Simulation summary

According to PBEsol, Ag4AsF (space group R-3m) (at 5 GPa) has a volumetric strain of -4.513 %.

At the PBE+U level, Eu2CoB10 (space group Pbam) shows an E_f of -0.39 eV atom⁻¹.